Calculated properties

[r²SCAN] BaCa3Al8 [#160]: real relative permittivity (n² − k²) at 633 nm = -7.5, ε″(633 nm) = 18
[r²SCAN+rVV10] HfCl3 [#193]: real relative permittivity (n² − k²) at 633 nm = 1.6, ε″(633 nm) = 0.15
[r²SCAN] Sr2MgAg [P4/mmm]: real relative permittivity (n² − k²) at 633 nm = -0.21, ε″(633 nm) = 8.8
[r²SCAN] Hf2CoRh [P4/mmm]: real relative permittivity (n² − k²) at 633 nm = 3.3, ε″(633 nm) = 14
[r²SCAN] V2CuSb3 [P-4m2]: real relative permittivity (n² − k²) at 633 nm = 16, ε″(633 nm) = 21
[r²SCAN] BaIr2B2 [#70]: real relative permittivity (n² − k²) at 633 nm = 11, ε″(633 nm) = 11
[r²SCAN] Hf6Pt7Al16 [#225]: real relative permittivity (n² − k²) at 633 nm = 7.6, ε″(633 nm) = 17
[r²SCAN] ScV6Ge6 [P6/mmm]: real relative permittivity (n² − k²) at 633 nm = 1.7, ε″(633 nm) = 18
[r²SCAN] YMn2P2 [#139]: real relative permittivity (n² − k²) at 633 nm = 2.6, ε″(633 nm) = 17
[r²SCAN] La3AuIn3Ge2 [#189]: real relative permittivity (n² − k²) at 633 nm = 1.4, ε″(633 nm) = 23
[r²SCAN] Mg4Pd5Sn [#123]: real relative permittivity (n² − k²) at 633 nm = -9.9, ε″(633 nm) = 7.1
[r²SCAN] Sc5MgIr4 [#123]: real relative permittivity (n² − k²) at 633 nm = -7.9, ε″(633 nm) = 14